With ωB97M-V//ωB97X-D3(BJ), we obtain for the gas-phase dissociative electron attachment e⁻ + SiH2(OtBu) → SiH2⁻ + OtBu (remark: not checked against measurements) a thermochemical threshold E_th(0 K) of 2.66 eV.
With harmonic transition-state theory on RPBE//rev-vdW-DF2, we obtain for the reaction Nb(Cp)* → Nb(cyclo[CCHCHCHCH])* + H* on Si-terminated NbSi2(10-12) (remark: the barrier may be too low, as DFT didn't follow the whole path) a lg(k_fwd/s⁻¹) at 200 °C of -4.8, a lg(k_fwd/s⁻¹) at 300 °C of -1.8, a lg(k_fwd/s⁻¹) at 400 °C of 0.3 and a log₁₀(k_−1/s⁻¹), reverse step, per site with θ = 1 for each reacting adsorbate, T = 300 °C of 1.3.
With r²SCAN, we obtain for an extra Li atom in amorphous Si2N2O (charge 0, mean over cells) (remark: not checked against measurements; a learned potential made the glass; charge or spin leaves the guest in some cells; an electronic state is unsure; the guest binds to a flaw of the glass in some cells) a barrier to diffuse 10 Å from its lowest-energy site of 1.43 eV.
With r²SCAN, we obtain for an O atom (bonded to 2 Ga and 1 Zn; 3.05 Å from the defect) at interstitial H (charge -1; as H on metal; nearest metals In at 1.8 Å, Ga at 2.7 Å, Ga at 2.7 Å, Zn at 2.8 Å and Zn at 2.9 Å) in amorphous In-Ga-Zn-O (In:Ga:Zn = 1:3:2) (remark: not checked against measurements; a learned potential made the glass; usually not the lowest form at this charge; without the cell's charged background, about 0.2 eV higher per unit of positive charge; with the core hole its sign may differ) an initial-state oxygen 1s core-electron binding energy minus its mean value in the film without defects of -0.13 eV and an initial-state chemical shift of the O 1s XPS binding energy from the same atom's defect-free value of 0.02 eV.
With transition-state theory on r2SCAN+rVV10, we obtain for the reaction N-H* + Ru(EtCp)(dmpd) → N-Ru(EtCp)* + Hdmpd (Ru(EtCp)(dmpd) = (2,4-dimethylpentadienyl)(ethylcyclopentadienyl)ruthenium) at a full inhibitor layer of acetic acid (bound by AcOH + NH2* → C2H3O2* + NH3; 4.3 per nm²) on amorphous Si3N4 with 4.3 NH2 and 4.3 NH per nm² (1.16 nm² cell, gas at 10 Pa) (remark: not checked against measurements; its edge-sharing tetrahedra may be unusually reactive; one patch of a glass that a learned potential made; the slab has a lower form; with estimated vibrations) an Arrhenius activation energy for desorption of the gaseous product at 250 °C of 1.00 eV, a log10 of the frequency factor for desorption of the gaseous product in s⁻¹ at 250 °C of 20.1 and a log10 k in s⁻¹ for the product desorption step at 250 °C of 10.4.
With PBE0-D3(BJ)//ωB97X-D3(BJ), we obtain for the gas-phase dissociative ionization e⁻ + GaH2(OiPr) → GaH(OiPr)⁺ + H + 2 e⁻ (remark: not checked against measurements) a thermochemical threshold E_th(0 K) of 10.03 eV.
Calculations on the reaction Ti(CH3)(Cp)* → Ti(Cp)* + CH3* on Si-terminated C54-TiSi2(111) with rev-vdW-DF2 (remark: this method missed its lab check) yield an E_TS − E_IS, with the adsorbed reactant as initial state of 0.12 eV.
With GGA-PBEsol, we obtain for Sc-doped wurtzite AlN with Sc on 20.8% of cation sites (zero pressure, single Al₃₈Sc₁₀N₄₈ SQS realization, uniform (no nucleation or domain walls) switching through the layered hexagonal structure) a spontaneous polarization P_s (half the switched charge along c) of 119.5 μC/cm2.
With CCSD(T)//ωB97X-D3(BJ), we obtain for the gas-phase dissociative electron attachment e⁻ + As(iPr)Cl2 → As(iPr)Cl + Cl⁻ (remark: not checked against measurements) a thermochemical threshold E_th(0 K) of -0.21 eV.
With B2GP-PLYP-D3(BJ)//ωB97X-D3(BJ), we obtain for dissociative attachment of a free electron to an isolated IrCl molecule to form Ir⁻ and Cl (remark: not checked against measurements; includes a large, rough spin-orbit shift) a thermochemical threshold E_th(0 K) of 1.96 eV.
With r²SCAN, we obtain for an O atom (bonded to 2 In, 1 Ga and 1 Zn; 2.87 Å from the defect) at an O vacancy (charge 0; the missing O was bonded to 1 In and 2 Ga; nearest metals Ga at 1.6 Å, In at 1.7 Å, Ga at 2.4 Å, Zn at 2.6 Å and In at 3.4 Å) in amorphous In-Ga-Zn-O (In:Ga:Zn = 3:1:1) (remark: not checked against measurements; a learned potential made the glass; with the core hole its sign may differ) an initial-state oxygen 1s core-electron binding energy minus its mean value in the film without defects of 0.38 eV and an initial-state chemical shift of the O 1s XPS binding energy from the same atom's defect-free value of 0.00 eV.
With HSE, we obtain for V_O + 2 F near the a-Al₂O₃/a-InGaZnO₄ interface (at a depth of 5.1 Å in amorphous Al₂O₃ from interface 1) (remark: one site in one model) a total spin moment in charge state 0 of 0.00 Bohr magnetons.
With transition-state theory on rev-vdW-DF2//r2SCAN+rVV10, we obtain for the reaction HfCl4 → HfCl3* + Cl* at a full inhibitor layer of butanethiol (bound by BuSH → C4H9S* + H*; 4.4 per nm²), less one molecule per cell, on clean NiSi(010) (Pnma setting, b the shortest axis) (1.13 nm² supercell, gas pressure 10 Pa) (remark: not checked against measurements; a higher saddle may lie on the way; other bonds change too; the reference layer relaxed to a lower form; the slab has a lower form; with estimated vibrations) a log10(k/s⁻¹) from the adsorbed state at 250 °C of 4.3.
Calculations on an O atom (bonded to 2 In, 1 Ga and 1 Zn; 2.85 Å from the defect) at an O vacancy (charge +2; the missing O was bonded to 1 In, 1 Ga and 2 Zn; nearest metals Zn at 2.0 Å, Zn at 2.3 Å, In at 2.6 Å, Ga at 2.9 Å and Ga at 3.2 Å) in amorphous In-Ga-Zn-O (In:Ga:Zn = 5:1:3) with LAK on r2SCAN geometries (remark: such values missed their lab check; a learned potential made the glass; includes a lasting rearrangement of the glass; the sign means little, as η is near 1) yield a NQCC C_Q for ¹⁷O of 2.41 MHz.
With HSE, we obtain for nitrogen vacancy near the Al₂O₃/Al₀.₂₅Ga₀.₇₅N(0001) interface (in Al₀.₂₅Ga₀.₇₅N, 4.0 Å from interface 1 on its Ga face (0001) facing Al₂O₃, bonded to 2 Al and 2 Ga) (remark: one site in one model; a metastable level; this method missed its lab check) a defect transition level above the valence band of Al₀.₂₅Ga₀.₇₅N for charge +3 → +2, without lattice relaxation after the transition of 1.71 eV, an energy gained by relaxing the defect in charge state +2 from the geometry of charge state +3 of 1.10 eV, a defect transition level above the valence band of Al₀.₂₅Ga₀.₇₅N for charge +2 → +3, without lattice relaxation after the transition of -0.38 eV, an energy gained by relaxing the defect in charge state +3 from the geometry of charge state +2 of 0.99 eV and a mass-weighted distortion ΔQ (+3/+2) of 3.5 amu^½ Å.
Calculations on an isolated pair of neutral Si and Tl atoms (lowest electronic state found, the interaction energy over the bare nuclei's repulsion) with scalar-relativistic r2SCAN (remark: not checked against measurements) yield a screening function at r = 0.25 Å of 0.162, a screening function at r = 0.3 Å of 0.124, a screening function at r = 0.35 Å of 0.0980, a screening function at r = 0.4 Å of 0.0782, a screening function at r = 0.45 Å of 0.0627 and a screening function at r = 0.5 Å of 0.0507.
Calculations on an O vacancy with added Cl near the interface of amorphous SiO2 on amorphous InGaZnO4 (0.7 Å into the amorphous InGaZnO4 from interface 2) with r²SCAN (remark: one site in one model; a lower structure may be missing; not checked against measurements) yield a reaction energy for defect passivation using Cl₂ molecules as source or sink of atoms, Fermi level at the middle of the amorphous InGaZnO₄ band gap (exothermic negative) of -0.28 eV and a defect passivation energy using HCl precursor, 1/2 H₂ released, mid-gap Fermi level of amorphous InGaZnO₄ (negative = energy released) of 0.69 eV.
With B2GP-PLYP-D3(BJ)//ωB97X-D3(BJ), we obtain for gaseous LiH (name: lithium hydride) (remark: not checked against measurements; more diffuse functions might bind the anion more) an anion VDE of 0.31 eV.
Calculations on a Zn atom (bonded to 4 O; 3.82 Å from the defect) at interstitial H (charge -1; as H on metal; nearest metals Zn at 1.7 Å, Zn at 1.8 Å, Zn at 2.2 Å, Zn at 2.7 Å and Zn at 2.9 Å) in amorphous In-Ga-Zn oxide (In:Ga:Zn = 1:1:4) with LAK on r2SCAN geometries (remark: such values missed their lab check; a learned potential made the glass; usually not the lowest form at this charge; the sign means little, as η is near 1) yield a C_Q(⁶⁷Zn) of 11.0 MHz.
With harmonic transition-state theory on r2SCAN+rVV10//rev-vdW-DF2, we obtain for the reaction WOF4* → WOF3* + F* on Si-terminated tetragonal WSi2(112) (remark: the same calculation in rev-vdW-DF2 missed its lab check on barriers; the saddle is mainly another motion than the bond's breaking) a lg(k_fwd/s⁻¹) at 200 °C of 13.0, a lg(k_fwd/s⁻¹) at 300 °C of 13.1, a lg(k_fwd/s⁻¹) at 400 °C of 13.1, a log₁₀(k_−1/s⁻¹), reverse step, per site with θ = 1 for each reacting adsorbate, T = 300 °C of -10.3 and a log10 of the fraction of gas-phase collisions with the surface that lead to reaction at 300 °C of 0.0.
Calculations on a stack of 3 MoS₂ monolayers arranged AbA, BcB, CaC from bottom to top (registry given bottom first, anions in caps, applied E_z = D/ε0 with z pointing up, frozen ions) with rev-vdW-DF2 (remark: not checked against measurements) yield a calculated band gap E_g under a 2 V/nm external electric field of 0.877 eV.
Calculations on the reaction Rh(hfac)(CO)2(g) → RhF3(s) + 4 C(s) + CHF3(g) + 2 CO2(g) (hfac: hexafluoroacetylacetonate) with rev-vdW-DF2 (remark: this method missed its lab check, putting depositions too far uphill) yield a ZPE-uncorrected reaction energy (electronic energies only) of -2.44 eV, a reaction free energy at 200 °C with each gas at 1 bar of -3.49 eV, a reaction free energy at 300 °C with each gas at 1 bar of -3.69 eV and a reaction free energy at 400 °C with each gas at 1 bar of -3.89 eV.
Calculations on the gas-phase dissociation HC3N⁻ → NCCC + H⁻ (parent molecule: cyanoacetylene) with ωB97M-V//ωB97X-D3(BJ) (remark: not checked against measurements) yield a dissociation energy D_0 of 5.30 eV.
With r²SCAN, we obtain for an O atom (bonded to 3 Ga at 1.84 to 1.93 Å) in amorphous GaZnO_x (Ga/Zn = 2/1) (pristine, quenched model 2) (remark: such values missed their lab check; a learned potential made the glass) a NQCC C_Q for ¹⁷O of 5.38 MHz and a quadrupolar asymmetry parameter η_Q of 0.51.